With r2SCAN+rVV10, we obtain for Ca2Bi2Se5 (space group P-3m1) (at 300 K) a κL,a of 3.2 W m-1 K-1, a lattice thermal conductivity κl in the b direction of 3.2 W m-1 K-1 and a c-axis lattice thermal conductivity of 0.81 W m-1 K-1.

With r2SCAN, we obtain for monoclinic CuInAl4Se8 (space group C2) (at a temperature of 300 K) a κL,a of 5.0 W m-1 K-1, a lattice thermal conductivity κl in the b direction of 5.6 W m-1 K-1 and a c-axis lattice thermal conductivity of 5.1 W m-1 K-1.

With r2SCAN, we obtain for orthorhombic ZnInCrSe4 (space group Imma) (at a temperature of 300 K) a lattice thermal conductivity of 4.6 W m-1 K-1, a lattice thermal conductivity without isotope scattering of 4.7 W m-1 K-1, a κ_lat (grain size 100 nm) of 2.4 W m-1 K-1, a phonon thermal diffusivity Dph of 2.7 mm²/s, a constant-volume heat capacity of 1.72 MJ/(m³ K) and a specific-heat-weighted anharmonic phonon linewidth in percent of frequency of 1.7.

With r2SCAN, we obtain for orthorhombic BiIn2IrO8 (space group Cmmm) (at a temperature of 600 K) a κL,a of 6.9 W m-1 K-1, a lattice thermal conductivity κl in the b direction of 4.7 W m-1 K-1 and a c-axis lattice thermal conductivity of 9.1 W m-1 K-1.

Calculations on monoclinic CsGdP4O12 (space group P2_1/c) (at a temperature of 300 K) with r2SCAN yield a κL,a of 1.0 W m-1 K-1, a lattice thermal conductivity κl in the b direction of 1.3 W m-1 K-1 and a c-axis lattice thermal conductivity of 1.5 W m-1 K-1.

With r2SCAN, we obtain for cubic Ca6SnO8 (space group Fm-3m) (at a temperature of 600 K) a lattice thermal conductivity of 4.3 W m-1 K-1, a lattice thermal conductivity without isotope scattering of 4.3 W m-1 K-1, a κ_lat (grain size 100 nm) of 3.1 W m-1 K-1, a phonon thermal diffusivity Dph of 1.6 mm²/s, a constant-volume heat capacity of 2.73 MJ/(m³ K) and a specific-heat-weighted anharmonic phonon linewidth in percent of frequency of 4.2.

With r2SCAN+rVV10, we obtain for trigonal WMoSe3S (space group P3m1) (at a temperature of 600 K) a lattice thermal conductivity of 22 W m-1 K-1, a lattice thermal conductivity without isotope scattering of 24 W m-1 K-1, a κ_lat (grain size 100 nm) of 12 W m-1 K-1, a phonon thermal diffusivity Dph of 11 mm²/s, a constant-volume heat capacity of 2.02 MJ/(m³ K) and a specific-heat-weighted anharmonic phonon linewidth in percent of frequency of 0.53.

Calculations on BaSrFe4O8 (space group P-31m) (at 300 K) with r2SCAN+U yield a κL,a of 1.5 W m-1 K-1, a lattice thermal conductivity κl in the b direction of 1.5 W m-1 K-1 and a c-axis lattice thermal conductivity of 1.2 W m-1 K-1.

With r2SCAN, we obtain for triclinic AuSc3O6 (space group P-1) (at a temperature of 600 K) a lattice thermal conductivity of 3.9 W m-1 K-1, a lattice thermal conductivity without isotope scattering of 3.9 W m-1 K-1, a κ_lat (grain size 100 nm) of 3.2 W m-1 K-1, a phonon thermal diffusivity Dph of 1.2 mm²/s, a constant-volume heat capacity of 3.35 MJ/(m³ K) and a specific-heat-weighted anharmonic phonon linewidth in percent of frequency of 5.3.

Calculations on monoclinic ZrW2O8 (space group C2/m) (at a temperature of 300 K) with r2SCAN+rVV10 yield a lattice thermal conductivity of 3.3 W m-1 K-1, a lattice thermal conductivity without isotope scattering of 3.3 W m-1 K-1, a κ_lat (grain size 100 nm) of 2.6 W m-1 K-1, a phonon thermal diffusivity Dph of 1.5 mm²/s, a constant-volume heat capacity of 2.15 MJ/(m³ K) and a specific-heat-weighted anharmonic phonon linewidth in percent of frequency of 3.9. In the lab, ZrW2O8 (P213) shows a thermal conductivity of 0.8 W/(m K) (298 K).

With r2SCAN+rVV10, we obtain for rhombohedral GaSbO3 (space group R-3) (at a temperature of 300 K) a lattice thermal conductivity of 21 W m-1 K-1, a lattice thermal conductivity without isotope scattering of 22 W m-1 K-1, a κ_lat (grain size 100 nm) of 7.9 W m-1 K-1, a phonon thermal diffusivity Dph of 9.9 mm²/s, a constant-volume heat capacity of 2.17 MJ/(m³ K) and a specific-heat-weighted anharmonic phonon linewidth in percent of frequency of 1.3.

With r2SCAN, we obtain for chalcopyrite Ga0.5Al0.5N (at a temperature of 300 K) a κL,a of 98 W m-1 K-1, a lattice thermal conductivity κl in the b direction of 98 W m-1 K-1 and a c-axis lattice thermal conductivity of 100 W m-1 K-1.

With r2SCAN+rVV10, we obtain for orthorhombic ordered Mg0.5Cd0.5Se (space group Pmc2_1) (at a temperature of 300 K) a κL,a of 6.0 W m-1 K-1, a lattice thermal conductivity κl in the b direction of 4.7 W m-1 K-1 and a c-axis lattice thermal conductivity of 5.0 W m-1 K-1.

Calculations on monoclinic NiP2S6 (space group C2) (at a temperature of 600 K) with r2SCAN+rVV10 yield a lattice thermal conductivity of 4.1 W m-1 K-1, a lattice thermal conductivity without isotope scattering of 4.1 W m-1 K-1, a κ_lat (grain size 100 nm) of 2.9 W m-1 K-1, a phonon thermal diffusivity Dph of 2.1 mm²/s, a constant-volume heat capacity of 1.97 MJ/(m³ K) and a specific-heat-weighted anharmonic phonon linewidth in percent of frequency of 2.2.

Calculations on tetragonal PdCrTiO6 (space group P4_2nm) (at a temperature of 300 K) with r2SCAN yield a κL,a of 6.1 W m-1 K-1, a lattice thermal conductivity κl in the b direction of 6.1 W m-1 K-1 and a c-axis lattice thermal conductivity of 4.0 W m-1 K-1.

With r2SCAN+rVV10, we obtain for orthorhombic Ba2YInS5 (space group Cmc2_1) (at a temperature of 600 K) a lattice thermal conductivity of 1.1 W m-1 K-1, a lattice thermal conductivity without isotope scattering of 1.1 W m-1 K-1, a κ_lat (grain size 100 nm) of 0.96 W m-1 K-1, a phonon thermal diffusivity Dph of 0.74 mm²/s, a constant-volume heat capacity of 1.54 MJ/(m³ K) and a specific-heat-weighted anharmonic phonon linewidth in percent of frequency of 3.9.